First-principles data

monoclinic Ag3VO4 (space group P21/m) by HSE06 → energy of formation -1.14 eV per atom
monoclinic Co2Sc2Se5 (space group Cm) by r2SCAN+rVV10 → largest atomic moment 2.28 μB
Mn8Al9Ge7 (space group P4mm) by r2SCAN → bulk modulus 114 GPa
monoclinic CoPdTiO6 (space group P2/c) by r2SCAN+U → largest atomic moment 0.92 μB, magnetisation 0.00 T, lead of parallel spins over the best other order -13.1 meV per magnetic atom
monoclinic Sr6(O2)7 (space group P21/c) by r2SCAN → energy of formation -1.88 eV per atom
monoclinic MgNb2RuSe6 (space group C2/m) by r2SCAN → net moment 0.00 μB per atom
Zr2Mo6N3 (space group Pmma) by r2SCAN → largest atomic moment 0.88 μB, magnetisation 0.00 T, size of the spin polarisation at Fermi level 0.00 %, lead of parallel spins over the best other order -52 meV per magnetic atom
Rb2K2ZrPo4 (space group P-4) by r2SCAN → net moment 0.00 μB per atom